First-principles data

Formula  System  Functional  Remark  Result
silicon-I  substitutional germanium adjacent to substitutional tellurium, +1 charge state, S = 1/2, near-C3v symmetry  PBEsol on HSE06 geometries  probably depends on the cell's size; sensitive to the k-mesh  net spin on all the Ge atoms 0.07 electrons; net spin on all the Si atoms 0.91 electrons; net spin on all the Te atoms 0.02 electrons
α-quartz germanium dioxide  titanium-on-germanium substitution, defect charge +1, electron spin 1/2, point symmetry ~C1  r2SCAN on HSE06 geometries  a lower, rearranged state exists  net spin on all the Ge atoms -0.02 electrons; net spin on all the O atoms 1.06 electrons; net spin on all the Ti atoms -0.04 electrons